First-principles data

## BiAsO<sub>3</sub> in #33
hybrid DFT (HSE06) results
computed least direct gap: 4.06 eV